Calculated properties

orthorhombic caesium calcium iodide (CsCaI₃) [Cmcm], constrained to the CsPbI₃ lattice; DFT-PBEsol; ε(0) 7.6
rhombohedral zinc silicon nitride (ZnSiN₂) [R-3m], +0.8% uniaxial deformation along [0001]; mBJ; conduction-band effective mass 0.47 m_e
tetragonal Li₂HgSiSe₄ [I-4]; PET-MAD-S 1.6 (machine-learned potential); E_form -0.84 eV per atom
cubic Zr₂RuRh [Fm-3m]; DFT-r2SCAN; C44 56.33 GPa; Poisson's ratio (Hill) 0.390; speed of sound (longitudinal, polycrystalline) 5.140 km/s; shear sound speed (polycrystalline) 2.185 km/s; Debye temperature from elastic wave velocities 283.4 K
tetragonal Fe₃CoS₄ [I-42m]; r2SCAN+D3(BJ); ρ 4.712 g/cm^3; average nearest-neighbour interatomic distance 2.135 Å; a-axis length 5.015 Å; c 9.939 Å; average distance from Fe to its 4 nearest neighbors 2.138 Å; average distance from Co to its 4 nearest neighbors 2.162 Å
rhombohedral HgZn₄SSe₄ [R3m], (10-10) biaxial strain, ε = -1%; DFT-PBEsol; theoretical direct band gap 0.211 eV
tetragonal Ir₃Cu [P4/mmm]; BEEF-vdW (remark: without LO-TO splitting); ω_max(Γ) 224 cm^-1
orthorhombic MoVB₄ [Immm]; PET-OMat-S (machine-learned potential); E_form -0.51 eV per atom